crystal  case  functional  remark  hafnium partial atomic charge (IAO scheme, ground state) [e]
HfO₂ on Al₂O₃ (both amorphous)  Hf atom (bonded to 5 O at 1.97 to 2.11 Å; 6.0 Å from the defect's centre; 0.8 Å into the amorphous HfO2 from the interface) at interstitial H (charge +1; 1.9 Å into the amorphous Al2O3 from the interface) in a stack  hybrid DFT (HSE06)  one small model of the interface  1.63
HfO2/SiO2 on Si(110)  Hf atom (bonded to 6 O at 1.98 to 2.28 Å; 3.4 Å from the defect's centre; 3.6 Å into the amorphous HfO2 from the SiO2/HfO2 interface nearest the channel's lower face) at an O vacancy (charge +2; 4.8 Å into the amorphous HfO2 from the SiO2/HfO2 interface nearest the channel's upper face) in a stack  hybrid DFT (HSE06)  one small model of the interface; includes a wider rearrangement of the stack  1.63
HfO₂/SiO₂ on (001) Si₀.₅Ge₀.₅ coherently strained to silicon  Hf atom (bonded to 6 O at 1.97 to 2.20 Å; 4.9 Å into the amorphous HfO2 from the SiO2/HfO2 interface nearest the channel's upper face) in a stack  hybrid DFT (HSE06)  one small model of the interface; the alloy is an ordered stand-in  1.56
amorphous HfO2 on amorphous InGaZnO4  Hf atom (bonded to 6 O at 2.03 to 2.22 Å; bonded to the added O; 0.6 Å into the amorphous HfO2 from the interface) at interstitial O (charge -2; 1.1 Å into the amorphous InGaZnO4 from the interface) in a stack  hybrid DFT (HSE06)  one small model of the interface; includes a wider rearrangement of the stack; atoms move off their sites  1.54